Task: estimate the harmonic transition-state theory on r2SCAN+rVV10//rev-vdW-DF2 result for *Al(CH3)3Cl → *Al(CH3)3 + *Cl on the Al/Ir-terminated IrAl(110) facet (remark: the same calculation in rev-vdW-DF2 missed its lab check on barriers; further bonds break past the saddle).
Answer: base-10 logarithm of the forward reaction rate constant in s⁻¹ at 200 °C 11.5, base-10 logarithm of the forward reaction rate constant in s⁻¹ at 300 °C 11.8 and base-10 logarithm of the forward reaction rate constant in s⁻¹ at 400 °C 11.9

Task: estimate the harmonic transition-state theory on optB88-vdW//rev-vdW-DF2 result for the reaction Ru(cod)* → Ru* + cod* on Ru(0001) (cod: 1,5-cyclooctadiene) (remark: the same calculation in rev-vdW-DF2 missed its lab check on barriers; DFT didn't follow the whole path).
Answer: base-10 logarithm of the forward reaction rate constant in s⁻¹ at 200 °C -1.7, base-10 logarithm of the forward reaction rate constant in s⁻¹ at 300 °C 0.8, base-10 logarithm of the forward reaction rate constant in s⁻¹ at 400 °C 2.6 and log10 of the reverse rate constant in s⁻¹ at 300 °C, per site at unit coverages 1.9